At the DD-PBE0 on HSE06 geometries level, a pair made of interstitial oxygen and interstitial oxygen in alpha-quartz O2Si (charge +1, spin 1/2, about C2 symmetry, nucleus: O with 2 Si at 1.64 Å, 2.08 Å from the atom with the most spin, mean of 2 alike) (remark: the sign means little, as η is near 1) shows a quadrupole coupling eQVzz/h of ¹⁷O of -5.25 MHz.
According to DD-PBE0 on HSE06 geometries, interstitial oxygen in monoclinic HfO2 [P2_1/c, #14] (charge +1, spin 1/2, about C1 symmetry, nucleus: O with 1 O at 1.38 Å and 3 Hf at 2.17 to 2.77 Å, part of the defect and with the most spin) (remark: the sign means little, as η is near 1) has a quadrupole coupling eQVzz/h of ¹⁷O of 14.5 MHz.